Computed values

Within r2SCAN meta-GGA, a Ge2Si≡Si• center near the interface of HfO₂/SiO₂ with Si₀.₇₅Ge₀.₂₅(001) coherently strained to Si (interface 4: lower (001) face of Si₀.₇₅Ge₀.₂₅ abutting SiO₂, 0.6 Å into Si₀.₇₅Ge₀.₂₅) (remark: one site in one model; shallow levels aren't counted) is found to have an energetically favoured charge state with EF at the top of the Si₀.₇₅Ge₀.₂₅ valence band of 0.00 e and a stable defect charge state at EF = EC of Si₀.₇₅Ge₀.₂₅ of -1 e.
a silicon dangling bond back-bonded to three oxygen atoms near the interface of SiO₂ with Si₀.₇₅Ge₀.₂₅(110) coherently strained to Si (in the amorphous SiO₂, 4.3 Å away from interface 2) was studied in r2SCAN meta-GGA (remark: one site in one model; shallow levels aren't counted), where its energetically favoured charge state with EF at the top of the Si₀.₇₅Ge₀.₂₅ valence band equals 1 e and its stable defect charge state at EF = EC of Si₀.₇₅Ge₀.₂₅ equals 0.00 e.